Calculated properties

We ran SevenNet-0 (machine-learned potential) on Y2CoPt3Si4 (P-4m2, tetragonal) and found that its elastic constant C44 is 31.67 GPa, its Poisson's ratio (Hill average) is 0.409, its longitudinal speed of sound in a polycrystal is 4.399 km/s, its transverse speed of sound in a polycrystal is 1.724 km/s and its elastic Debye temperature is 227.2 K.
We ran PET-OMat-S (machine-learned potential) on FeAu9Zn2 (P4/mmm, tetragonal) and found that its elastic constant C44 is 23.63 GPa, its Poisson's ratio (Hill average) is 0.438, its longitudinal speed of sound in a polycrystal is 3.051 km/s, its transverse speed of sound in a polycrystal is 1.016 km/s and its elastic Debye temperature is 133.6 K.
When half-Heusler ZrPdPb is calculated with DFT (PBEsol), the elastic constant C44 is 58.14 GPa, the Poisson's ratio (Hill average) is 0.310, the longitudinal speed of sound in a polycrystal is 4.322 km/s, the transverse speed of sound in a polycrystal is 2.266 km/s and the elastic Debye temperature is 270.2 K.
When Pt2NiCoAl6 (P3m1, trigonal) is calculated with MACE-MPA-0 (machine-learned potential), the elastic constant C44 is 81.70 GPa, the Poisson's ratio (Hill average) is 0.295, the longitudinal speed of sound in a polycrystal is 5.828 km/s, the transverse speed of sound in a polycrystal is 3.144 km/s and the elastic Debye temperature is 423.0 K.